[r²SCAN] Fe₂Pd₈Sc in No. 12: formation energy from the elements = -0.38 eV per atom
[r²SCAN] In₂Mg₃Rh₃ in No. 47: formation energy from the elements = -0.47 eV per atom
[r²SCAN] AgAuPd₁₄ in No. 38: formation energy from the elements = 0.00 eV per atom
[r²SCAN] Mo₃TiV₄ in No. 123: formation energy from the elements = -0.07 eV per atom
[r²SCAN] La3RuGe in Pm: formation energy from the elements = -0.60 eV per atom
[r²SCAN] O₄PdRh in No. 14: formation energy from the elements = -0.69 eV per atom
[r²SCAN+rVV10] CsRhNpS3 in P21/m: formation energy from the elements = -1.40 eV per atom
[r²SCAN+rVV10] Br₂Cs₂NpSe₂ in No. 139: formation energy from the elements = -1.80 eV per atom
[r²SCAN] BMnNb in No. 51: formation energy from the elements = -0.49 eV per atom
[r²SCAN] FeNiPtTi in No. 47: formation energy from the elements = -0.56 eV per atom
[r²SCAN] BaCa2WN4 in Pmn21: formation energy from the elements = -1.20 eV per atom
[r²SCAN+rVV10] Bi₄Cu₂LaY in No. 99: formation energy from the elements = -0.57 eV per atom
[r²SCAN] La₈N₁₄OSi₅ in No. 2: formation energy from the elements = -1.71 eV per atom
[r²SCAN] Rb3Na2NpO6 in C2/m: formation energy from the elements = -2.18 eV per atom
[r²SCAN] Cu₆GeZn in No. 187: formation energy from the elements = -0.03 eV per atom
[r²SCAN] AgGd₂ in No. 139: formation energy from the elements = -0.20 eV per atom